DFT results

[HSE06+D3(BJ)] Pt5Se9Te in P3m1, V_Se^{0} (site 6 of 9), 60-atom host supercell, chemical potentials taken from the elemental phases (remark: doubtful: it includes the strain energy of another functional's geometry): formation energy = 2.63 eV